Calculated properties

r2SCAN+D3(BJ)-ATM+SOC gives monoclinic RbCdIrI4Cl2 (space group C2) an effective mass of electrons of 1.62 m_e.
r²SCAN gives triclinic Al6N2P2SbAs (space group P1) a density ρ of 3.468 g/cm3, an average nearest-neighbor distance of 2.098 Å, an a of 6.349 Å, a lattice constant b of 6.352 Å, a unit-cell edge length c of 6.458 Å and a first-shell ⟨d⟩ at the Al site of 2.143 Å.
GGA-PBEsol gives tetragonal Rb2AuI (space group P4/mmm) an elastic tensor component C13 of 7.50 GPa, an elastic tensor component C33 of 27.35 GPa, an elastic tensor component C44 of 7.69 GPa, a Voigt-Reuss-Hill Poisson ratio ν_VRH of 0.248, an aggregate compressional wave velocity V_P of 2.175 km/s and a speed of sound (shear waves, polycrystal) of 1.258 km/s.
LDA gives stannite Cu2CdGeTe4 a formation energy from the elements of -0.01 eV/atom.
HSE predicts that tetragonal Hf3Co2Cu (space group P4/mmm) has an electronic DOS in a window of about ±0.2 eV centered on the Fermi energy of 0.658 states/eV per atom, an elastic tensor component C11 of 176.6 GPa, an elastic tensor component C12 of 201.5 GPa, an elastic tensor component C13 of 108.3 GPa, an elastic tensor component C33 of 257.7 GPa and an elastic tensor component C44 of 55.22 GPa.
r²SCAN predicts that orthorhombic MgCaO2 (space group Pmmn) has a Debye temperature from elastic constants of 754.7 K.
rVV10 predicts that monoclinic AsSe2 (space group C2/m) (remark: without LO-TO splitting) has a highest Γ-point phonon frequency of 253 cm-1.
GGA-PBEsol predicts that trigonal Cs3NaMoWO8 (space group P3m1) ((0001) plane strained biaxially by +1%, remaining dimensions unchanged) (remark: without LO-TO splitting) has a highest Γ-point phonon frequency of 923 cm-1.
HSE12s+SOC gives trigonal Zn3STe2 (space group P3m1) a calculated minimum direct energy gap of 1.131 eV.
WC gives cubic LiNbOsPb (space group F-43m) an effective mass of electrons of 0.41 m_e.
optB88-vdW predicts that rhombohedral Hg2Zn3S2Te3 (space group R3m) (shear strain of +4.5% between the [1-100] and [11-20] directions) has an energy difference ΔE with respect to the unstrained lattice of 2.951 meV per atom and a shear stress component of 0.824 GPa.
HSE predicts that hexagonal MnSn (space group P6/mmm) has a magnetic moment per atom of 2.00 μB per atom.
Measurements on unstrained ZnTiO3 (R-3) find a band gap of 3.06 eV. DD-r2SCANH predicts that LiNbO3-type ZnTiO3 ((0001) in-plane biaxial strain of -3%) has a calculated minimum direct energy gap of 4.954 eV.
PBEsol+DMFT predicts that TiNbZn4 (space group F-43m) has a calculated electronic band gap of 0.00 eV.
LDA gives Nowotny–Juza LiZnAs (remark: without LO-TO splitting) a highest Γ-point phonon frequency of 342 cm-1.
PET-MAD-S 1.6 (machine-learned potential) gives Y2PtPd (space group Fm-3m) a frequency of the lowest Γ-point optical mode (negative values denote imaginary frequencies) of 69.41 cm-1.
GGA-PBEsol gives PtPdGe4 (space group P4/mmm) (on the lattice of PtPdSn4) (remark: without LO-TO splitting) a highest Γ-point phonon frequency of 109 cm-1.
optB88-vdW predicts that monoclinic Sr2SnPbSi (space group Pm) ((010) in-plane biaxial strain of +2.4%) has an atomic volume of 33.2 Å³/atom.
GGA-PBEsol gives Ba2SrNP (space group P4/mmm) an isotropic shear modulus μ (Hill approximation) of 30.13 GPa, an E_VRH of 74.16 GPa, an elastic tensor component C11 of 91.94 GPa, an elastic tensor component C12 of 23.21 GPa, an elastic tensor component C13 of 18.53 GPa and an elastic tensor component C33 of 109.0 GPa.
LDA gives rhombohedral Sc4Zn3Si (space group R-3m) (remark: doubtful: it includes the strain energy of another functional's geometry) a formation energy from the elements of -0.50 eV/atom.
vdW-DF3-opt2 predicts that tetragonal BaCaGa (space group P4/nmm) has an electronic DOS in a window of about ±0.2 eV centered on the Fermi energy of 0.665 states/eV per atom.
optB88-vdW gives orthorhombic CdZnSeTe (space group I2_12_12_1) (at p = 4 GPa) a calculated electronic band gap of 0.75 eV.
r²SCAN gives Cd4SSeTe2 (space group P-42m) a formation energy from the elements of -0.65 eV/atom.
r2SCAN+rVV10 predicts that tetragonal Y3Rh2Ag (space group P4/mmm) (using the Sc3Rh2Ag cell parameters) has an electronic DOS in a window of about ±0.2 eV centered on the Fermi energy of 0.517 states/eV per atom.
HSE06+D3(BJ) gives orthorhombic CuSiO3 (space group Pmma) ((001) plane strained biaxially by +1%, remaining dimensions unchanged) (remark: not the ground state; without LO-TO splitting) a highest Γ-point phonon frequency of 1117 cm-1.
In experiments on LuSi (Cmcm), the band gap is 0 eV (metallic, no gap). HISS predicts that orthorhombic LuSi (space group Cmcm) has a calculated electronic band gap of 0.00 eV.
LDA predicts that orthorhombic Cu3Zn5 (space group Cmmm) has an electronic DOS in a window of about ±0.2 eV centered on the Fermi energy of 0.239 states/eV per atom.
GGA-PBEsol predicts that trigonal Pb3Mg3Se5Te (space group P3m1) has a formation energy from the elements of -0.67 eV/atom.
HSE gives cubic Al3Ge (space group Fm-3m) a calculated electronic band gap of 0.00 eV.
r2SCAN+D3(BJ) gives epsilon-InSe (uniaxial strain ε = +0.8% along [0001]) an energy difference ΔE with respect to the unstrained lattice of 0.155 meV per atom and a uniaxial stress (tension positive) of 0.208 GPa.
rVV10 predicts that monoclinic Mo2SSe3 (space group C2/m) (using the Zr2SSe3 cell parameters) has a magnetic moment per atom of 0.37 μB per atom.
GGA-PBEsol predicts that monoclinic BaAu2SnTe2Se2 (space group C2) (remark: doubtful: it relaxed to a cell whose proportions differ from the given one's by over 8%) has a frequency of the lowest Γ-point optical mode (negative values denote imaginary frequencies) of 25.69 cm-1.